DFT results

* ordered BeTe0.75Se0.25 (P-4m2), (114) slab, Be4Te3Se termination above Be4Te3Se, from the bulk band edges: HSE06 ionization potential 5.74 eV
* Nb2O3 (R-3), (21-34) slab, Nb2O3 termination above Nb2O3, from the bulk band edges: r2SCAN ionization potential 3.20 eV
* PrSiP3 (Pna21), (010) slab, P termination above Si2P, from the bulk band edges: HSE06 (remark: 4f levels left out) ionization potential 5.73 eV
* Cu2CdSiTeS3 (Cm), (111) surface, ending in S over Si, from the bulk band edges: r2SCAN ionization potential 5.10 eV
* SrGe2O5 (C2/c), (110) slab, O termination above Sr, from the bulk band edges: HSE06 ionization potential 8.59 eV
* HgBeS2 (Pna21), (100) slab, S termination above Hg, from the bulk band edges: r2SCAN ionization potential 6.20 eV
* Ag2GaBS4 (I-4), (102) surface, ending in 2 S over Ag2GaBS, from the bulk band edges: HSE06 ionization potential 6.43 eV
* ScZrMoO6 (P42nm), (110) surface, ending in O over 2 O, from the bulk band edges: r2SCAN+U ionization potential 6.36 eV
* Zn3(BO3)2 (P-1), (110) slab, ZnO termination above Zn2O3, from the bulk band edges: HSE06 ionization potential 8.01 eV
* Sr3Ta2O8 (C2/c), (11-1) slab, Sr (out of SrO) termination above O (out of SrO) and O, from the bulk band edges: HSE06 ionization potential 5.74 eV
* Cr(SO4)F (C2/c), (001) slab, half a plane of Cr termination above O, from the bulk band edges: HSE06 ionization potential 10.34 eV
* Ba4Si3Br2 (P21/c), (100) slab, Br termination above Br and Ba, from the bulk band edges: HSE06 ionization potential 3.96 eV
* powellite (CaMoO4), (101) slab, O termination above O, Mo and O, from the bulk band edges: HSE06 ionization potential 10.13 eV
* La2CrN4 (Pnma), (100) slab, La termination above 2 N, N, Cr and LaN, from the bulk band edges: r2SCAN ionization potential 4.22 eV
* Ti2Pt2AlSb (I-42d), (001) slab, 2 Pt termination above Ti2AlSb, from the bulk band edges: HSE06 ionization potential 5.27 eV
* wurtz-kesterite Li2CoSnS4, (011) slab, Li0.5S (out of LiS) termination above CoS, from the bulk band edges: HSE06 ionization potential 6.69 eV